rev-vdW-DF2 gives Ir(acac)(CO)2(ads) → Ir(CH3C(O)CC(CH3)O)(CO)2(ads) + H(ads) on Ir(211) at a preadsorbed Al coverage of 4.4 nm⁻² (1.82 nm² cell, acac: acetylacetonate) (remark: this method missed its lab check on clean surfaces' barriers; an adsorbed state may be short-lived; only an estimate, as no saddle converged) a reaction barrier measured from the adsorbed reactant of 0.10 eV.

RPBE//rev-vdW-DF2 gives SiCl3* → SiCl2* + Cl* on Rh(100) a reaction barrier measured from the adsorbed reactant of 0.05 eV.

RPBE//rev-vdW-DF2 predicts that the reaction Ni(CH2CHCH2)(Cp)* → Ni(CH2CHCH2)* + (Cp)* on Al/Ni-terminated NiAl(110) precovered with 12.8 Al per nm² (surface cell area 0.94 nm²) (remark: the surface itself rearranges; the barrier may be far too high, as the path may not begin at the reactant's lowest pose; the saddle has no imaginary mode on a rigid slab; DFT didn't follow the whole path) has a reaction barrier measured from the adsorbed reactant of 0.90 eV and an activation energy of the reverse reaction from the separately adsorbed products of 2.55 eV.

rev-vdW-DF2 gives the reaction MoCp2Cl2* → Mo(cyclo[CCHCHCHCH])CpCl2* + H* on Mo(110) precovered with 5.7 CH3 per nm² (surface cell area 1.75 nm²) (remark: this method missed its lab check on clean surfaces' barriers; an adsorbed state may be short-lived) a reaction barrier measured from the adsorbed reactant of 0.24 eV.